Calculated properties

monoclinic BaAs2Bi [C2/m, monoclinic] by DFT-PBEsol => isotropic shear modulus μ (Hill approximation) 14.77 GPa, Hill-averaged Young's modulus 38.48 GPa, Voigt-Reuss-Hill Poisson ratio ν_VRH 0.302, speed of sound (longitudinal, polycrystalline) 2.756 km s⁻¹, speed of sound (shear waves, polycrystal) 1.466 km s⁻¹, elastic Debye temperature θD 157.0 K
orthorhombic ZnBa2 [Amm2, orthorhombic] by PET-OMat-S (machine-learned potential) (remark: doubtful: it relaxed to a cell whose proportions differ from the given one's by over 8%) => isotropic shear modulus μ (Hill approximation) 5.92 GPa, Hill-averaged Young's modulus 15.11 GPa, Voigt-Reuss-Hill Poisson ratio ν_VRH 0.276, speed of sound (longitudinal, polycrystalline) 2.212 km s⁻¹, speed of sound (shear waves, polycrystal) 1.229 km s⁻¹, elastic Debye temperature θD 112.1 K
Zr2Lu2O7 pyrochlore by MACE-MPA-0 (machine-learned potential) => isotropic shear modulus μ (Hill approximation) 87.08 GPa, Hill-averaged Young's modulus 222.4 GPa, elastic tensor component C11 315.1 GPa, elastic tensor component C12 91.67 GPa, elastic tensor component C44 73.66 GPa, Voigt-Reuss-Hill Poisson ratio ν_VRH 0.277
tetragonal AlInCaSe4 [I-4, tetragonal] by DFT-PBEsol => isotropic shear modulus μ (Hill approximation) 9.64 GPa, Hill-averaged Young's modulus 25.30 GPa, elastic tensor component C11 62.33 GPa, elastic tensor component C12 16.78 GPa, elastic tensor component C13 17.43 GPa
tetragonal CdZn2Sc3 [P4/mmm, tetragonal] by SevenNet-0 (machine-learned potential) => isotropic shear modulus μ (Hill approximation) 13.98 GPa, Hill-averaged Young's modulus 39.28 GPa, elastic tensor component C11 80.23 GPa, elastic tensor component C12 61.03 GPa, elastic tensor component C13 64.24 GPa, elastic tensor component C33 80.73 GPa
rhombohedral ordered MoS1.75Te0.25 [R3m, rhombohedral] by PET-OMat-S (machine-learned potential) => isotropic shear modulus μ (Hill approximation) 24.17 GPa, Hill-averaged Young's modulus 64.39 GPa, elastic tensor component C11 91.27 GPa, elastic tensor component C12 46.98 GPa, elastic tensor component C13 47.25 GPa, elastic tensor component C33 111.1 GPa
tetragonal ordered ZrIn0.5Al0.5 [P4/mmm, tetragonal] by PET-OMAD-S (machine-learned potential) => isotropic shear modulus μ (Hill approximation) 55.44 GPa, Hill-averaged Young's modulus 141.1 GPa, elastic tensor component C11 164.9 GPa, elastic tensor component C12 69.96 GPa, elastic tensor component C13 75.38 GPa, elastic tensor component C33 159.7 GPa
orthorhombic In4Cu3 [Cmmm, orthorhombic] by PET-OMAD-S (machine-learned potential) => isotropic shear modulus μ (Hill approximation) 6.98 GPa, Hill-averaged Young's modulus 20.29 GPa, Voigt-Reuss-Hill Poisson ratio ν_VRH 0.453, speed of sound (longitudinal, polycrystalline) 3.109 km s⁻¹, speed of sound (shear waves, polycrystal) 0.910 km s⁻¹, elastic Debye temperature θD 117.2 K
Hg2PI2 [P-1] by PET-OMat-S+D3(BJ) (machine-learned potential) => isotropic shear modulus μ (Hill approximation) 8.54 GPa, Hill-averaged Young's modulus 21.75 GPa, Voigt-Reuss-Hill Poisson ratio ν_VRH 0.273, speed of sound (longitudinal, polycrystalline) 1.966 km s⁻¹, speed of sound (shear waves, polycrystal) 1.099 km s⁻¹, elastic Debye temperature θD 114.5 K
K2AgAuH6 [I4/mmm] by PET-MAD-S 1.6 (machine-learned potential) => isotropic shear modulus μ (Hill approximation) 19.34 GPa, Hill-averaged Young's modulus 45.47 GPa, elastic tensor component C11 50.13 GPa, elastic tensor component C12 12.69 GPa, elastic tensor component C13 7.96 GPa, elastic tensor component C33 52.81 GPa
orthorhombic BiCoS [Pmn21, orthorhombic] by DFT-HSE06 => isotropic shear modulus μ (Hill approximation) 75.23 GPa, Hill-averaged Young's modulus 182.2 GPa, Voigt-Reuss-Hill Poisson ratio ν_VRH 0.211, speed of sound (longitudinal, polycrystalline) 4.729 km s⁻¹, speed of sound (shear waves, polycrystal) 2.862 km s⁻¹, elastic Debye temperature θD 358.8 K
tetragonal Ir2HfLa [P4/mmm, tetragonal] by PET-OMat-S (machine-learned potential) => isotropic shear modulus μ (Hill approximation) 43.86 GPa, Hill-averaged Young's modulus 119.2 GPa, elastic tensor component C11 196.8 GPa, elastic tensor component C12 100.0 GPa, elastic tensor component C13 105.0 GPa, elastic tensor component C33 268.6 GPa